{"formula": "C2H4N3S2Br", "sg": "P-1, #2", "xc": "r2SCAN+D4", "density [g/cm³]": 2.13, "energy above competing phases [meV/atom]": 114}
{"formula": "BePdF6", "sg": "C2, #5", "xc": "r²SCAN", "net magnetic moment [μB/atom]": 0.00}
{"formula": "CsKS", "sg": "P4/nmm, #129", "xc": "r²SCAN", "volume [Å³/atom]": 36.2}
{"formula": "BiSb2I2", "sg": "C2/m, #12", "xc": "r2SCAN+rVV10", "density [g/cm³]": 6.10, "energy above competing phases [meV/atom]": 43, "cohesive energy [eV/atom]": 2.44}
{"formula": "YPt4Al4", "sg": "P63/mmc, #194", "xc": "the learned potential PET-MAD", "height above the crystal of the lowest other structure found, in a learned potential at its own relaxed structures [meV per atom]": 20}
{"formula": "Sc3MnSi6", "sg": "Cmcm, #63", "xc": "PBE", "net magnetic moment [μB/atom]": 0.00}
{"formula": "Ni20Al3B6", "sg": "Fm-3m", "xc": "r²SCAN", "volume [Å³/atom]": 9.6}
{"formula": "LiLaTe2", "sg": "R-3m, #166", "xc": "HSE06", "calculated least direct gap [eV]": 2.62}
{"formula": "MnBe2P2", "sg": "I-42d, #122", "xc": "r2SCAN+rVV10", "net magnetic moment [μB/atom]": 0.00}
{"formula": "CsMnCl4", "sg": "P4/mbm, #127", "case": "double counting: following, kelvin: 600", "xc": "PBEsol+DMFT at 600 K", "magnetic ions' share of the states at the poorer edge of the gap by DMFT, taken as 0 if there is no gap or a wide band sets it [%]": 48}
{"formula": "FeTiSbO6", "sg": "P42nm, #102", "xc": "r2SCAN+U", "calculated band gap [eV]": 2.16}
{"formula": "Ba2MnTiO6", "sg": "R-3m, #166", "xc": "r²SCAN", "volume [Å³/atom]": 13.0}